Task: estimate the RPBE result for Zn at the (11-24)[1-100] symmetric tilt grain boundary in hcp Ru (with 1.55 solute atoms per square nanometre) (remark: the same calculation in r2SCAN missed its lab check).
Answer: min. E_seg, E(most stable segregation site) − E(most stable site in bulk Ru) -0.74 eV

Q: What does RPBE give for Cu diffusion along the coincidence interface of Ru(0001) with N-terminated WC-type TaN(0001) (domain-matched at 16:13 surface unit cells, 13.9° twist, TaN carrying strains of 2.2% and 2.2%) (remark: the same calculation in r2SCAN missed its lab check; an idealized interface; not relaxed in its magnetic state)?
A: The ΔE for moving the solute from its most stable bulk Ru site to the segregation site (negative = downhill) is -0.84 eV.